Computed values

compound, space group, functional, transverse sound velocity vt of the polycrystalline aggregate [km/s], ΘD (elastic) [K]
Fe1 Mg1 Pd6, Cmcm, EAM (force field), 2.031, 277.2